Simulation summary

- HgZn2S2Se (space group P3m1), (11-20) surface, 6.0 Å film: SCAN+rVV10 CBM depth below vacuum 4.16 eV
- TiV2MoO6 (space group R3), Nb substituting for Ti, 1 in 4: DFT (PBEsol) (remark: doubtful) net spin magnetisation per cell 9 Bohr magnetons, maximum atom-resolved spin moment 1.523 Bohr magnetons
- Pt$_9$Pd$_2$Zn (space group P4/mmm): hybrid DFT (HSE06) DOS near E$_F$ (about ±0.4 eV) 0.881 states/eV per atom
- ZrTiZnGa (space group I$\bar{4}$m2), (100) facet, 8.3 Å film: vdW-DF2 workfunction 4.18 eV